The etch step (*O)SiF3 + HF(g) + HF(g) → *OH + HF(g) + SiF4(g) (HF breaking the last Si-O back bond, with a second HF as the proton's relay; once the site has reacted with 2 HF) on a-SiO2 with 4.1 OH/nm² (initial Si site coordination: 3 F at 1.57/1.57/1.57 Å + 1 O at 1.59 Å, A_cell = 1.45 nm²) was studied in r²SCAN+rVV10 (remark: one patch of a glass that a learned potential made; one site of one small amorphous model; the surface is metastable, as it has a lower form), where its product-state length of the new O-H bond equals 0.96 Å.